Task: estimate the r²SCAN with HSE06's shift result for melt-quenched amorphous Ge–Sb–Se–S (8 at.% Ge, 49 at.% Sb, 17 at.% Se and 26 at.% S) (remark: a learned potential made the glass).
Answer: n(1550 nm) 4.075

Q: What does r2SCAN give for melt-quenched amorphous In–Ge–Te (15 at.% In, 13 at.% Ge and 72 at.% Te) (remark: a learned potential made the glass)?
A: The static relative permittivity ε_r is 29.7.